Task: estimate the DFT-r2SCAN result for an extra Ir atom in organosilicate low-k glass (SiCOH) with one methyl group bonded to each Si (q = 0, mean over supercells) (remark: the glass is a bond-switching model).
Answer: Bader charge of Ir in the initial state of the migration -0.26 e, net spin moment at the start of migration 1 μB, dNN(Ir) in the initial state of migration 1.68 Å and distortion energy of the amorphous matrix in the initial state of migration 7.13 eV

Task: estimate the DD-PBE0 on HSE06 geometries result for Ca replacing Al paired with Zr replacing Al (Ca_Al–Zr_Al) in α-Al2O3 in R-3c (charge -1, spin 1/2, about C3 symmetry, nucleus: O with 3 Al at 1.82 to 1.97 Å and 1 Zr at 2.08 Å, 2.08 Å from the atom with the most spin, mean of 3 alike) (remark: the sign means little, as η is near 1).
Answer: e²qQ/h for ¹⁷O 2.71 MHz

Q: What does HSE06 (relaxed in HSE06) give for H at an interstitial site in amorphous In-Nb oxide (In:Nb = 5:1 at. ratio) (averaged across sites) (remark: a learned potential made the glass; not checked against measurements; the RPA puts such levels lower in energy; single trapped electrons weren't searched, and may be lower in hybrids; some of its traps are shallow in r2SCAN, and may ionise in a larger cell)?
A: The (+1/-1) transition level below the conduction band is -0.45 eV and the CTL (+1/-1) depth from the CBM, including any downhill hop at each charge is -0.41 eV.

Q: What does DFT-r2SCAN give for a dangling bond on an N atom bonded to three Ga, near the Al2SiO5–GaN(0001) interface (1.1 Å into the GaN from interface 2, the N face, (000-1), of GaN against Al2SiO5, total charge +1, reaction: among the atoms of N-H + H on an anion, a step that breaks N-H and O-H and forms N-H and O-H) (remark: one path at one site in one model; a more direct path may be much lower; the reactants have a lower arrangement; not checked against measurements)?
A: The ΔE‡ (forward) is 1.74 eV.

Task: estimate the ωB97M-V/SMD//B3LYP-D4 result for oxidation of Si(OSiH3)(SiH3)2-H at its Si-H bond by the ClO⁻ anion in aqueous solution (Si native oxide cluster model) (with 3 extra water molecules treated explicitly, 1 mol L⁻¹ etchant, oxidation via a multistep mechanism) (remark: this method missed its lab check).
Answer: complexation free energy at 25 °C (reactant complex minus separated reactants) 25.6 kJ/mol, ΔGIM relative to the sum of the isolated reactants (adduct intermediate, T = 25 °C) 18.7 kJ/mol, second-transition-state Gibbs free energy relative to the reactant asymptote, H-O forms, Si-H breaks and O-Cl breaks, 25 °C 65.0 kJ/mol and Gibbs free energy of the product complex relative to the separated reactants at 25 °C -392.8 kJ/mol

Q: What does TASK give for a single Si vacancy in the near-interface region of Si2N2O on (001)-oriented Si (2.3 Å into the Si from interface 1, at a site bonded to 4 Si) (remark: one site in one model; a nearby site is lower; a lower state of another sort isn't counted; includes a wider rearrangement of the stack; the same calculation in HSE06 missed its lab check)?
A: The effective correlation energy U_eff at charge state 0 is 1.07 eV.

Q: What does RPBE on r2SCAN+rVV10 geometries give for a shorted MIM capacitor with a wurtzite AlN(0001) dielectric and Pt(111) electrodes (8 cation planes thick, fcc Pt strained to fit the film, abrupt single-domain model, with 1/3 N added for each outermost cation at its top interface, polarized toward the top interface) (remark: the same calculation in HSE06 missed its lab check; an electrode reconstructed)?
A: The Schottky barrier for electrons ΦBn (P away from the contact) is 3.04 eV, the Φn (P pointing toward the interface) is 2.61 eV, the Φp (P pointing away from the interface) is 1.28 eV and the φBp at the interface where P points from the film into the electrode is 1.71 eV.

Task: estimate the B3LYP-D4/C-PCM result for the aqueous cleavage of the Ti-N bond of Ti(NH2)3-NHTi(NH2)3 (a cluster model of a nitrogen-rich nitride of Ti) by OH⁻ (extra explicit H2O: 3, etchant: 1 mol/L, reaction type: hydrolysis) (remark: this method missed its lab check; the metal has fewer neighbors than in many solids, so may react far more easily than its film; the metal may hold too few waters; ωB97M-V's barriers on metals are below measured ones; forms with a further bridge, which can be much lower, were left out).
Answer: Gibbs free energy increase at 25 °C between the two points that define the ωB97M-V barrier 29.3 kJ/mol